Simulation summary

1. RbAgI₂ in I4̄m2: r2SCAN hole effective mass m_h* harmonically averaged over directions 0.736 m_0
2. Sr₄MgZnAs₄ in Cm: PBEsol hole effective mass m_h* harmonically averaged over directions 0.278 m_0
3. In₂TeS₅ in P1: TASK (remark: doubtful) hole effective mass m_h* harmonically averaged over directions 3.284 m_0
4. GeTiO₄ in Pmmm: SCAN+rVV10 hole effective mass m_h* harmonically averaged over directions 1.651 m_0